## CdO4Pd3 (Pm-3n), r²SCAN geometry
GGA-PBEsol results
remark: it has a gap, or nearly one, in some functional, so may be no metal
product ρλ of resistivity and mean free path (constant mean free path): 79.1 ×10⁻¹⁶ Ω m²